Simulation summary

With r2SCAN+rVV10, we obtain for Nb on W's site in 2H-WS2 (space group P63/mmc) a QTAIM charge of the Nb atom with the defect in the -1 charge state of 1.65 e.
With r2SCAN+rVV10, we obtain for the Nb(Mo) defect in 2H-MoTe2 (space group P63/mmc) a QTAIM charge of the Nb atom with the defect in the -1 charge state of 1.17 e.
With DFT-r2SCAN, we obtain for the Nb(Si) defect in sinoite (Si2ON2) (remark: this charge state isn't settled) a QTAIM charge of the Nb atom with the defect in the -3 charge state of 1.73 e.